Calculated properties

According to PW6B95-D3(BJ)//ωB97X-D3(BJ), the gas-phase protolysis SiH2I2 + CH3CH2OH → SiHI2OCH2CH3 + H2 (remark: the same calculation in ωB97M-V missed its lab check on activation energies) has an activation enthalpy at 298 K (from separated reactants, singlet path) of 104.6 kJ/mol.
At the r2SCAN-D4//ωB97X-D3(BJ) level, the homogeneous gas reaction SiH<sub>2</sub>I<sub>2</sub> + GeH<sub>3</sub> → SiH<sub>2</sub>I + GeH<sub>3</sub>I (abstraction route) (remark: the same calculation in ωB97M-V missed its lab check on activation energies; the saddle lies below the separated products) shows an activation enthalpy at 298 K (from separated reactants, doublet path) of 4.6 kJ/mol.
According to PBE0-D3(BJ)//ωB97X-D3(BJ), the reaction CrO<sub>2</sub>Cl<sub>2</sub> + HN(CH<sub>3</sub>)<sub>2</sub> → CrO<sub>2</sub>(N(CH<sub>3</sub>)<sub>2</sub>)Cl + HCl in the gas phase (remark: the same calculation in ωB97M-V missed its lab check on activation energies) has an activation enthalpy at 298 K (from separated reactants, singlet path) of 19.2 kJ/mol.
According to PW6B95-D3(BJ)//ωB97X-D3(BJ), SiHCl<sub>3</sub> + HBr → SiBrCl<sub>3</sub> + H<sub>2</sub> (gas-phase protonolysis) (remark: the same calculation in ωB97M-V missed its lab check on activation energies) has an activation enthalpy at 298 K (from separated reactants, singlet path) of 166.6 kJ/mol.
At the r2SCAN-D4//ωB97X-D3(BJ) level, the gas-phase protolysis MoCp2Cl2 + HCOOH → Mo(HCOO)CpCl2 + CpH (remark: the same calculation in ωB97M-V missed its lab check on activation energies) shows an activation enthalpy at 298 K (from separated reactants, singlet path) of 99.6 kJ/mol.
At the r2SCAN-D4//ωB97X-D3(BJ) level, the gas-phase abstraction MoH2(EtCp)2 + OH → MoH2(cyclo[C(CHCH3)CHCHCHCH])(EtCp) + H2O (remark: the same calculation in ωB97M-V missed its lab check on activation energies) shows an activation enthalpy at 298 K (from separated reactants, doublet path) of -76.2 kJ/mol.
According to ωB97M-V//ωB97X-D3(BJ), the gas-phase abstraction Ti(N(CH3)2)2Cl2 + H → Ti(CH3NCH2)(N(CH3)2)Cl2 + H2 (remark: this method missed its lab check on activation energies) has an activation enthalpy at 298 K (from separated reactants, doublet path) of 17.7 kJ/mol.
At the PW6B95-D3(BJ)//ωB97X-D3(BJ) level, the gas-phase abstraction Ti(N(CH3)2)2Cl2 + NH2 → Ti(CH3NCH2)(N(CH3)2)Cl2 + NH3 (remark: the same calculation in ωB97M-V missed its lab check on activation energies) shows an activation enthalpy at 298 K (from separated reactants, doublet path) of -7.1 kJ/mol.
At the CCSD(T)//ωB97X-D3(BJ) level, the bimolecular gas-phase exchange SiH<sub>3</sub>N(CH<sub>3</sub>)<sub>2</sub> + TiCl<sub>4</sub> → SiH<sub>2</sub>ClN(CH<sub>3</sub>)<sub>2</sub> + TiHCl<sub>3</sub> (remark: not checked against measurements; the saddle lies below the separated products; its basis overbinds saddles with such heavy atoms, so the barrier is probably too low) shows an activation enthalpy at 298 K (from separated reactants, singlet path) of 43.5 kJ/mol.
According to r2SCAN-D4//ωB97X-D3(BJ), the gas-phase oxidative addition Ir(acac)(cod) + N2H4 → Ir(acac)(NH2)2(cod) (acac: acetylacetonate, cod: 1,5-cyclooctadiene) (remark: the same calculation in ωB97M-V missed its lab check on activation energies; spin-contaminated) has an activation enthalpy at 298 K (from separated reactants, singlet path) of 133.2 kJ/mol.
According to r2SCAN-D4//ωB97X-D3(BJ), the gas-phase protolysis Al(C2H5)I2 + HI → AlI3 + C2H6 (remark: the same calculation in ωB97M-V missed its lab check on activation energies) has an activation enthalpy at 298 K (from separated reactants, singlet path) of -1.1 kJ/mol.
At the ωB97M-V//ωB97X-D3(BJ) level, the gas-phase addition Mo((CH3)3CN)2Cl2 + SiH4 → Mo((CH3)3CNH)((CH3)3CN)(SiH3)Cl2 (remark: not checked against measurements) shows an activation enthalpy at 298 K (from separated reactants, singlet path) of 121.5 kJ/mol.
At the CCSD(T)//ωB97X-D3(BJ) level, Zn(C<sub>2</sub>H<sub>5</sub>)(OH) + H<sub>2</sub>O → Zn(OH)<sub>2</sub> + C<sub>2</sub>H<sub>6</sub> (gas-phase protonolysis) (remark: the same calculation in ωB97M-V missed its lab check on activation energies; its basis overbinds saddles with such heavy atoms, so the barrier is probably too low) shows an activation enthalpy at 298 K (from separated reactants, singlet path) of 81.3 kJ/mol.
According to CCSD(T)//ωB97X-D3(BJ), Al(C<sub>2</sub>H<sub>5</sub>)<sub>2</sub>Cl + HCl → Al(C<sub>2</sub>H<sub>5</sub>)Cl<sub>2</sub> + C<sub>2</sub>H<sub>6</sub> (gas-phase protonolysis) (remark: the same calculation in ωB97M-V missed its lab check on activation energies) has an activation enthalpy at 298 K (from separated reactants, singlet path) of 5.7 kJ/mol.
According to PBE0-D3(BJ)//ωB97X-D3(BJ), the gas-phase abstraction reaction (EtCp)Rh(CO)2 + CH<sub>3</sub> → Rh(cyclo[C(CH<sub>2</sub>CH<sub>2</sub>)CHCHCHCH])(CO)<sub>2</sub> + CH<sub>4</sub> (remark: the same calculation in ωB97M-V missed its lab check on activation energies) has an activation enthalpy at 298 K (from separated reactants, doublet path) of 39.0 kJ/mol.
According to r2SCAN-D4//ωB97X-D3(BJ), W(CH<sub>3</sub>)<sub>5</sub>Cl + HCl → W(CH<sub>3</sub>)<sub>4</sub>Cl<sub>2</sub> + CH<sub>4</sub> (gas-phase protonolysis) (remark: the same calculation in ωB97M-V missed its lab check on activation energies) has an activation enthalpy at 298 K (from separated reactants, singlet path) of 27.4 kJ/mol.
According to r2SCAN-D4//ωB97X-D3(BJ), the gas-phase protolysis Pt(MeCp)(CH3)2(NH2) + NH3 → Pt(MeCp)(CH3)(NH2)2 + CH4 (remark: the same calculation in ωB97M-V missed its lab check on activation energies) has an activation enthalpy at 298 K (from separated reactants, singlet path) of 152.1 kJ/mol.
At the r2SCAN-D4//ωB97X-D3(BJ) level, the gas-phase reaction MoO2(acac)2 + SiH(NH2)3 → MoH(O)(OSi(NH2)3)(acac)2 (second reactant: a molecular model of a hydride on nitride; surface modeled: silicon nitride; acac: acetylacetonate) (remark: not checked against measurements) shows an activation enthalpy at 298 K (from separated reactants, singlet path) of 62.7 kJ/mol.
According to ωB97M-V//ωB97X-D3(BJ), the gas-phase protolysis Ta(CH3)Cl4 + HCl → TaCl5 + CH4 (remark: this method missed its lab check on activation energies) has an activation enthalpy at 298 K (from separated reactants, singlet path) of 30.9 kJ/mol.
According to PBE0-D3(BJ)//ωB97X-D3(BJ), the gas-phase conversion of ScBr<sub>3</sub> to Sc(SiCl<sub>3</sub>)Br<sub>2</sub> via silylation by Si<sub>2</sub>Cl<sub>6</sub> with release of SiBrCl<sub>3</sub> (remark: not checked against measurements; the saddle lies below the separated products) has an activation enthalpy at 298 K (from separated reactants, singlet path) of 61.4 kJ/mol.
According to PBE0-D3(BJ)//ωB97X-D3(BJ), the gas-phase ligand scrambling SiH<sub>2</sub>Cl<sub>2</sub> + SiH<sub>4</sub> → 2 SiH<sub>3</sub>Cl (remark: not checked against measurements) has an activation enthalpy at 298 K (from separated reactants, singlet path) of 159.6 kJ/mol.
At the ωB97M-V//ωB97X-D3(BJ) level, the gas-phase reaction Ru(cyclo[CHCHCHCHN])(EtCp) + C6H5OH → Ru(OC6H5)(cyclo[CHCHCHCHN]) + EtCpH (second reactant: a molecular model of a phenolic hydroxyl; surface modeled: an oxidised carbon mask, or a resist; EtCpH: 1-ethylcyclopentadiene) (remark: not checked against measurements; the saddle lies below the separated products; part of the path wasn't followed, so the barrier may be higher) shows an activation enthalpy at 298 K (from separated reactants, singlet path) of 184.2 kJ/mol.
At the PW6B95-D3(BJ)//ωB97X-D3(BJ) level, the homogeneous gas reaction WO<sub>2</sub>Cl<sub>2</sub> + GeH<sub>3</sub> → WO<sub>2</sub>Cl + GeH<sub>3</sub>Cl (abstraction route) (remark: the same calculation in ωB97M-V missed its lab check on activation energies; the saddle lies below the separated products; strong spin-orbit coupling is left out) shows an activation enthalpy at 298 K (from separated reactants, doublet path) of 5.5 kJ/mol.
At the r2SCAN-D4//ωB97X-D3(BJ) level, the gas-phase ligand exchange Ir(hfac)(CO)2 + SiH2Cl2 → IrCl(CO)2 + SiH2ClOC(CF3)(CHC(CF3)(O)) (hfac: hexafluoroacetylacetonate) (remark: not checked against measurements; the saddle lies below the separated products) shows an activation enthalpy at 298 K (from separated reactants, singlet path) of 97.1 kJ/mol.
At the r2SCAN-D4//ωB97X-D3(BJ) level, the gas-phase protolysis Mo((CH3)3CN)2(N(CH3)2)2 + N2H4 → Mo((CH3)3CN)2(N(CH3)2)(NH2NH) + HN(CH3)2 (remark: the same calculation in ωB97M-V missed its lab check on activation energies) shows an activation enthalpy at 298 K (from separated reactants, singlet path) of 29.8 kJ/mol.
At the PBE0-D3(BJ)//ωB97X-D3(BJ) level, the gas-phase abstraction Ga(C2H5)3 + Br → Ga(CH3CH)(C2H5)2 + HBr (remark: the same calculation in ωB97M-V missed its lab check on activation energies; the saddle lies below the separated products; a lower saddle may exist) shows an activation enthalpy at 298 K (from separated reactants, doublet path) of 5.4 kJ/mol.
At the PBE0-D3(BJ)//ωB97X-D3(BJ) level, Ga(C<sub>2</sub>H<sub>5</sub>)<sub>3</sub> + HBr → Ga(C<sub>2</sub>H<sub>5</sub>)<sub>2</sub>Br + C<sub>2</sub>H<sub>6</sub> (gas-phase protonolysis) (remark: the same calculation in ωB97M-V missed its lab check on activation energies) shows an activation enthalpy at 298 K (from separated reactants, singlet path) of -10.3 kJ/mol.
According to r2SCAN-D4//ωB97X-D3(BJ), the gas-phase ligand exchange Ti(CH3)Cl3 + SiH(CH3)3 → TiHCl3 + Si(CH3)4 (remark: not checked against measurements) has an activation enthalpy at 298 K (from separated reactants, singlet path) of 109.6 kJ/mol.
At the PW6B95-D3(BJ)//ωB97X-D3(BJ) level, the gas-phase reaction of Rh(hfac)(CO) with CH<sub>3</sub>CH<sub>2</sub>I to give Rh(C<sub>2</sub>H<sub>5</sub>)(hfac)I(CO) (hfac: hexafluoroacetylacetonate) (remark: the same calculation in ωB97M-V missed its lab check on activation energies; backside and radical paths weren't searched) shows an activation enthalpy at 298 K (from separated reactants, singlet path) of -47.9 kJ/mol.
According to r2SCAN-D4//ωB97X-D3(BJ), the gas-phase protolysis Mo(N(CH3)2)4 + (CH3)3CNH2 → Mo((CH3)3CNH)(N(CH3)2)3 + HN(CH3)2 (remark: the same calculation in ωB97M-V missed its lab check on activation energies; part of the path wasn't followed, so the barrier may be higher) has an activation enthalpy at 298 K (from separated reactants, singlet path) of 73.8 kJ/mol.
At the r2SCAN-D4//ωB97X-D3(BJ) level, the gas-phase protolysis Ru(MeCp)2 + CH3OH → Ru(CH3O)(MeCp) + MeCpH (MeCpH: 1-methylcyclopentadiene) (remark: the same calculation in ωB97M-V missed its lab check on activation energies; the saddle lies below the separated products) shows an activation enthalpy at 298 K (from separated reactants, singlet path) of 158.6 kJ/mol.
At the r2SCAN-D4//ωB97X-D3(BJ) level, the gas-phase reaction Hf(CH3O)(MeCp)2(CH3) + cyclo[OSiH2OSiH2] → Hf(OSiH2OSiH2(cyclo[C(CH3)CHCHCHCH]))(CH3O)(MeCp)(CH3) (second reactant: a molecular model of a siloxane ring of two Si; surface modeled: silica) (remark: not checked against measurements) shows an activation enthalpy at 298 K (from separated reactants, singlet path) of 56.0 kJ/mol.